First-principles data

K$_{4}$CdCl$_{6}$ (potassium hexachlorocadmate) [No. 167], (01$\bar{1}$2) slab, top layer Cl, then K, from the bulk band edges / HSE06 / electron affinity: 2.84 eV